Computed values

r2SCAN-L gives AlSiCN (P3m1) (element: C) a mean shielding of ¹³C of 141.7 ppm and a spread of ¹³C's shielding between its sites of 0 ppm.
r2SCAN-L predicts that T2-MgAl₂C₂ has a mean shielding of ¹³C of 130.7 ppm and a spread of ¹³C's shielding between its sites of 0 ppm.
r2SCAN-L gives K2C2O4 (Pbam) a mean shielding of ¹³C of 9 ppm and a spread of ¹³C's shielding between its sites of 0 ppm.